Q: What does GGA-PBEsol give for the band of the symmetric C-H stretch of CH3 bonded to N (2 modes per cell) at the reacting site before the step O-H* + O-SiMe2(NMe2)* → (O)2SiMe2* + HNMe2 (earlier: SiMe2(NMe2)2 binds at O-H and loses NMe2 as HNMe2) on amorphous SiO₂ slab bearing 4.1 OH per square nanometer of surface (1.5 nm² cell) (remark: such values missed their lab check in r2SCAN+rVV10; one small patch, and a learned potential made the glass)?
A: The mean harmonic wavenumber weighted by IR intensity is 2908 cm-1.

Q: What does rev-vdW-DF2 give for the band of the twist of GeH2 bonded to two Si (mixed with the wag of GeH2 bonded to two Si; one mode per cell) at the reacting site before the step H* + H* → H2(g) (with both atoms from the first of two neighbouring top atoms that aren't dimerised (SiH-H and GeH-H); each site atom also has an outer H) on H/Si(001)-(2×1) (2.4 nm² cell)?
A: The harmonic wavenumber is 549 cm-1.